[r²SCAN ΔSCF on r²SCAN+rVV10 geometries] α-cristobalite SiO2(101) with 4.9 Q³ silanols/nm², surface O atom (bonded to Si, and to V of the adsorbate; 0.3 Å below the adsorbate-free surface's top heavy atom) beside the adsorbed product of the step O-H* + V(NMe2)4 → O-V(NMe2)3* + HNMe2, at a coverage of 0.61/nm² (remark: its lab check passed, but had no case like this; the product may have lower forms): BE(O 1s) relative to E_vac of the surface prior to adsorption (single-line experimental calibration) = 536.38 eV, O 1s core-level shift with respect to the substrate line = -1.59 eV, O 1s BE shift from the substrate line (initial-state part only) = -0.70 eV, screening component of the substrate-referenced oxygen 1s binding-energy shift = -0.89 eV
[r²SCAN+rVV10] polar Pca2₁ phase of HfO2 with 6.25 cat.% Er and compensating vacancies on 1.56% of O sites, coherent with the (111) plane of the polar phase at +2% biaxial strain, in its own most stable orientation, one SQS supercell (Hf30Er2O63) (remark: not checked against measurements): shortest pseudocubic lattice parameter = 5.076 Å, median of the three pseudocubic lattice parameters = 5.105 Å, largest pseudocubic lattice parameter = 5.286 Å
[HSE06] hexagonal La2O3 (space group P-3m1), N on O's site next to Si on La's site, charge -1, spin 1/2, on the O site with 4 La at a mean 2.39 Å, about C1 symmetry, nucleus: O with 4 La at 2.32 to 2.42 Å, 4.61 Å from the atom with the most spin (remark: this charge is never the stable one; the cell is far too small for this state): oxygen-17 hyperfine interaction tensor eigenvalue closest to zero = 1.58 MHz, principal component of A(¹⁷O) with the second-largest magnitude = 1.81 MHz, principal component of A(¹⁷O) with the largest absolute value = -10.7 MHz, core-polarisation term of the isotropic ¹⁷O HFCC = 2.90 MHz
[BEEF-vdW on rev-vdW-DF2 geometries] (110) face of bare tantalum, ordered monolayer of the alkyne C10H18 (R-C≡CH → RCC* + ½ H2, R = octyl), 3.72 × 10¹⁴ molecules/cm², 2 per cell (remark: not checked against measurements): SAM formation energy per molecule vs the unfunctionalized surface and gas-phase precursor (negative if exothermic) = -4.09 eV, substrate work function before coating = 5.01 eV
[HSE06] N_O centre near the interface of Al2O3-capped GaN(0001), z = 1.1 Å into the a-Al2O3 from interface 1, GaN Ga face (0001) against amorphous Al2O3, coordinated by 2 Al and 1 Ga (remark: one site in one model): total spin magnetic moment (q = 0) = 1 μ_B, distance from the N atom to its nearest bonded neighbor, Al, in the 0 charge state = 1.887 Å, q_IAO(N), charge state 0 = -0.64 e, largest atomic Hirshfeld spin population, on N, charge state 0 = 0.79 μ_B
[r²SCAN] amorphous InGaZnO_x (In/Ga/Zn molar ratio 10/1/1), O atom (bonded to 4 In; 2.63 Å from the defect) at two interstitial H from a split H2 (charge 0; as one H on metal and a hydroxyl; the metals nearest to either H are In at 1.9 Å, In at 2.0 Å, In at 2.5 Å, In at 2.6 Å and In at 2.7 Å) (remark: such values missed their lab check; a learned potential made the glass): C_Q (e²qQ/h) of ¹⁷O = 2.67 MHz, EFG asymmetry parameter η = 0.53
[HSE06] baddeleyite-type HfO2, Cr atom occupying a Hf lattice site, defect charge -1, spin magnetic moment 3 μB: interatomic distance r(Cr–O) to the 7th closest O atom = 2.72 Å, k_stretch(Cr–O) for the 7th nearest O = -1.4 eV/Å²
[HSE06] HfZrO4 (space group Pc), Ga on Hf's site next to a vacancy of O, polar orthorhombic phase, Hf and Zr in alternate (001) planes, charge 0, spin 1/2, on the O site with 2 Hf and 1 Zr at a mean 2.11 Å, about C1 symmetry, nucleus: Hf with 6 O at 2.00 to 2.23 Å, 3.97 Å from the atom with the most spin (remark: this charge is never the stable one; the isotropic part lacks core polarization): isotropic hyperfine coupling constant of ¹⁷⁷Hf = 10.0 MHz, ¹⁷⁷Hf anisotropic hyperfine parameter b (A∥ = a + 2b) = 2.21 MHz
[optB88-vdW//rev-vdW-DF2] Rh(CH2CHCH2)(CO)2 adsorbed on Si-terminated MnP-type RhSi(011) (axes b < a < c) precovered with 3.8 N(CH3)2 per nm², lateral cell area: 1.58 nm² (remark: the same calculation in rev-vdW-DF2 missed its lab check on clean surfaces): adsorption energy E_ads (negative = bound) = -2.15 eV, coverage-induced change in adsorption energy from the clean surface (positive if weaker) = 0.58 eV
[GGA-PBEsol] clean (110) surface of molybdenum, band of the rock of CH3 bonded to three Mo (mixed with the torsion of CH3 bonded to three Mo; the lower in wavenumber of 2 such; one mode per cell) at the reacting site after the step AlMe2(OiPr) → AlMe(OiPr)* + Me*, A_cell = 1.1 nm² (remark: such values missed their lab check in r2SCAN+rVV10; the product may have lower forms): harmonic frequency ω = 466 cm⁻¹
[GGA-PBEsol] (Bi, Li) co-doped SrZrO3 perovskite (1 Bi and 1 Li on Sr sites per 8 f.u.), stress-free Pm cell, most stable ordering found, pseudocubic frame with a ≤ b ≤ c, single-domain state at 0 K, strain held fixed (remark: the same calculation in r2SCAN+rVV10 missed its lab check; the cell is polar, so this may be a frozen ferroelectric's response): Tr(ε_static)/3 = 41.3, εa(0) = 38.1, total (electronic + ionic) dielectric constant along b = 39.4, static dielectric constant along c = 46.4
[LAK on r²SCAN geometries] amorphous In-Zn oxide (In:Zn = 2:1), Zn atom (bonded to 4 O at 1.88 to 1.99 Å), defect-free, quenched sample 7 (remark: such values missed their lab check; a learned potential made the glass): electric quadrupole interaction constant C_Q(⁶⁷Zn) = -21.8 MHz
[r²SCAN] amorphous In-Ga-O with In:Ga = 1:2, O atom (bonded to 2 In and 1 Ga; 2.61 Å from the defect) at an O vacancy holding one H (charge +1; as H on metal; the missing O was bonded to 2 Ga; nearest metals Ga at 1.8 Å, Ga at 2.0 Å, Ga at 2.7 Å, In at 3.3 Å and In at 3.6 Å) (remark: not checked against measurements; a learned potential made the glass; without the cell's charged background, about 0.2 eV higher per unit of positive charge; with the core hole its sign may differ): initial-state oxygen 1s core-electron binding energy minus its mean value in the film without defects = 0.01 eV, ΔEB(O 1s, initial state) with respect to the same site in the defect-free cell = 0.35 eV
[r²SCAN-D4//ωB97X-D3(BJ)] gas-phase dissociative electron attachment e⁻ + Cr(CO)4(NMe3) → Cr(CO)4⁻ + NMe3 (remark: not checked against measurements): thermodynamic threshold (T = 0 K) = -0.44 eV
[HSE06] β-Si3N4, Mg atom occupying a Si lattice site next to a Ge atom occupying a Si lattice site, charge -1, spin 1/2, about Cs symmetry, nucleus: N with 3 Si at 1.74 to 1.77 Å, 2.85 Å from the atom with the most spin, mean of 2 alike: ¹⁴N HFC principal value Aii (lowest in magnitude) = 1.39 MHz, principal component of A(¹⁴N) with the second-largest magnitude = 1.40 MHz, ¹⁴N hyperfine A-tensor eigenvalue with the largest absolute value = 14.6 MHz, core-polarization correction to the ¹⁴N Fermi-contact hyperfine coupling = -4.24 MHz
[r²SCAN+rVV10 on rescaled r²SCAN geometries] Ti5Si3 (space group P63/mcm), interstitial S, under 1 bar each of H2S and H2, if no compound forms (remark: not checked against measurements; beyond the dilute limit, so only a formal value): log10 of the sulfur solubility (atoms per host atom) at 100 °C = 39.3, log10 of the sulfur solubility (atoms per host atom) at 400 °C = 20.2, log10 of the sulfur solubility (atoms per host atom) at 800 °C = 11.4